First-principles data

compound	symmetry	case	theory	remark	result
Sc10In3Sb3	P-62m, hexagonal	neutral indium monovacancy, supercell of 32 atoms	r²SCAN+SOC	-	D(E) averaged from about 0.4 eV below to about 0.4 eV above E_F 0.821 states/eV per atom
ordered NbAs0.375P0.625	Cmm2, orthorhombic	neutral niobium monovacancy (site 3 of 5), supercell of 32 atoms	vdW-DF3-opt1	-	D(E) averaged from about 0.4 eV below to about 0.4 eV above E_F 0.454 states/eV per atom
Nb2RhAl3	P63/mmc	neutral Nb-on-Al antisite, 36-atom cell	DFT-PBEsol	-	D(E) averaged from about 0.4 eV below to about 0.4 eV above E_F 0.565 states/eV per atom
Ba2Cu4GeSb3	P-4m2	neutral Cu vacancy (site 3 of 3), 30-atom cell	DFT-PBEsol	-	D(E) averaged from about 0.4 eV below to about 0.4 eV above E_F 0.376 states/eV per atom
NiAs-type AlP	P63/mmc, hexagonal	neutral aluminum-on-phosphorus antisite defect, supercell of 72 atoms	DFT-r2SCAN	-	D(E) averaged from about 0.4 eV below to about 0.4 eV above E_F 0.121 states/eV per atom
YNiAu	P21/c	In substituting for Au, 1 in 8	DFT-HSE06	-	D(E) averaged from about 0.4 eV below to about 0.4 eV above E_F 0.487 states/eV per atom
Ti2As	P31m, trigonal	scandium atom occupying a titanium lattice site (12-fold site), site fraction 1/18	DFT-HSE06	-	D(E) averaged from about 0.4 eV below to about 0.4 eV above E_F 0.552 states/eV per atom
Pt6Ga8Ge	R-3, rhombohedral	iron atom occupying a platinum lattice site, site fraction 1/12	DFT-r2SCAN	-	D(E) averaged from about 0.4 eV below to about 0.4 eV above E_F 0.245 states/eV per atom
Mg2Pb	Fm-3m	Au substituting for Mg, 1 in 16	DFT (LDA)	-	D(E) averaged from about 0.4 eV below to about 0.4 eV above E_F 0.189 states/eV per atom
SnTa2S6	P-1, triclinic	-	SOGGA	-	D(E) averaged from about 0.4 eV below to about 0.4 eV above E_F 0.245 states/eV per atom
Au5Ag5Sn2	C2/m	-	DFT-PBEsol	-	D(E) averaged from about 0.4 eV below to about 0.4 eV above E_F 0.284 states/eV per atom
Ba2Sr3Ga5Sn	P-6m2, hexagonal	antimony atom occupying a tin lattice site, site fraction 1/4	r²SCAN+SOC	doubtful	D(E) averaged from about 0.4 eV below to about 0.4 eV above E_F 0.266 states/eV per atom
La3Pt4Ge2	C2/m, monoclinic	-	DFT-r2SCAN	-	D(E) averaged from about 0.4 eV below to about 0.4 eV above E_F 0.630 states/eV per atom
hexagonal Ni3N	-	magnesium atom occupying a nickel lattice site, site fraction 1/18	r²SCAN+rVV10	-	D(E) averaged from about 0.4 eV below to about 0.4 eV above E_F 0.548 states/eV per atom
Ag3PdAu2Sn8	Pm	-	DFT-r2SCAN	-	D(E) averaged from about 0.4 eV below to about 0.4 eV above E_F 0.375 states/eV per atom; mixing energy relative to Pd2AuSn4 and Ag2AuSn4 in the R-3m structure 7.098 meV per atom
ScCoPt2	P4/mmm, tetragonal	-	DFT-PBEsol	-	D(E) averaged from about 0.4 eV below to about 0.4 eV above E_F 0.900 states/eV per atom; spin polarization ratio near the Fermi energy -60.11 %; G_Hill 101.1 GPa; VRH Young's modulus 260.2 GPa; highest spin moment of any atom 1.500 Bohr magnetons; Hill-averaged Poisson ratio 0.287
Nb2WSi6	C222, orthorhombic	neutral niobium monovacancy, supercell of 36 atoms	DFT-r2SCAN	-	D(E) averaged from about 0.4 eV below to about 0.4 eV above E_F 0.269 states/eV per atom
MnFe14Ga	Cmmm, orthorhombic	-	r²SCAN+rVV10	-	D(E) averaged from about 0.4 eV below to about 0.4 eV above E_F 0.719 states/eV per atom; spin polarization ratio near the Fermi energy -51.50 %; highest spin moment of any atom 3.222 Bohr magnetons
Nb3WMo6	P21/m, monoclinic	-	r²SCAN+SOC	-	D(E) averaged from about 0.4 eV below to about 0.4 eV above E_F 0.498 states/eV per atom
ordered CdPtSi0.75Ge0.25	Pm, monoclinic	-	DFT-r2SCAN	-	D(E) averaged from about 0.4 eV below to about 0.4 eV above E_F 0.296 states/eV per atom; mixing energy relative to CdPtSi and CdPtGe in the Pnma structure -0.427 meV per atom
LaCu2Zn2	I4/mmm, tetragonal	neutral interstitial copper, supercell of 25 atoms	DFT-PBEsol	-	D(E) averaged from about 0.4 eV below to about 0.4 eV above E_F 0.584 states/eV per atom
Nb4VN5	P-6m2	C substituting for N (site 2 of 3), 1 in 20	DFT-HSE06	-	D(E) averaged from about 0.4 eV below to about 0.4 eV above E_F 0.155 states/eV per atom
Nb8RuAl3C4	Imm2, orthorhombic	tantalum atom occupying a niobium lattice site (site 3 of 4), 12.5% Ta doping	rev-vdW-DF2	-	D(E) averaged from about 0.4 eV below to about 0.4 eV above E_F 0.423 states/eV per atom
MoAl5	C2/c, monoclinic	antimony atom occupying a molybdenum lattice site, site fraction 1/6	r²SCAN+SOC	-	D(E) averaged from about 0.4 eV below to about 0.4 eV above E_F 0.350 states/eV per atom
Ca2Pt3PdAl4	P-4m2, tetragonal	neutral platinum monovacancy (4-fold site), supercell of 40 atoms	v2-sregTM	-	D(E) averaged from about 0.4 eV below to about 0.4 eV above E_F 0.465 states/eV per atom
Ca2PtPd	P4/mmm	Ag substituting for Pd, 1 in 8	OFR2	-	D(E) averaged from about 0.4 eV below to about 0.4 eV above E_F 0.278 states/eV per atom
La2MnPt3As4	P-4m2	-	r²SCAN+rVV10	not the ground state	D(E) averaged from about 0.4 eV below to about 0.4 eV above E_F 0.340 states/eV per atom; spin polarization ratio near the Fermi energy -11.85 %; highest spin moment of any atom 4.054 Bohr magnetons
Ca2LaIr	Pnma	-	mBEEF	-	D(E) averaged from about 0.4 eV below to about 0.4 eV above E_F 0.781 states/eV per atom
Li2CuRhO4	P2/m, monoclinic	-	DFT (LDA)	-	D(E) averaged from about 0.4 eV below to about 0.4 eV above E_F 0.551 states/eV per atom; spin polarization ratio near the Fermi energy -12.34 %; highest spin moment of any atom 0.309 Bohr magnetons
Ce3CoAlS7	P63, hexagonal	neutral fluorine interstitial defect, supercell of 24 atoms	DFT-HSE06	-	D(E) averaged from about 0.4 eV below to about 0.4 eV above E_F 0.135 states/eV per atom; spin polarization ratio near the Fermi energy 94.46 %; M_tot per cell 7 Bohr magnetons; highest spin moment of any atom 1.197 Bohr magnetons
Sc6InGa5	Immm, orthorhombic	neutral scandium-on-gallium antisite defect (site 1 of 3), supercell of 24 atoms	DFT-r2SCAN	-	D(E) averaged from about 0.4 eV below to about 0.4 eV above E_F 0.715 states/eV per atom
Fe2Ir2O7	Fd-3m, cubic	-	DFT (LDA)	not the ground state	D(E) averaged from about 0.4 eV below to about 0.4 eV above E_F 0.881 states/eV per atom; spin polarization ratio near the Fermi energy -22.27 %; highest spin moment of any atom 3.683 Bohr magnetons